First-principles data

crystal; space group; case; method; remark; result
AgCoF5; C2/c; (110) surface, ending in half a plane of F over F and F, from the bulk band edges; r2SCAN+U; -; VBM depth below vacuum 9.43 eV
TiO2-II; Pbcn; S on O's site; r2SCAN with HSE06 band edges; further charges may be stable; emission FWHM at 300 K for electron capture in charge state +1 0.54 eV